DFT results

GaAlBAs3 (space group P3m1) by HSEsol -> theoretical widest DOS gap near the Fermi level EF 1.021 eV, theoretical gap between the highest occupied and lowest unoccupied levels 1.021 eV
Al4N2SbP (space group Pm), neutral antisite P on the Sb sublattice (P_Sb), 32-atom supercell, elemental reference states by PBE+D3 (remark: doubtful: it includes the strain energy of another functional's geometry) -> formation enthalpy -1.51 eV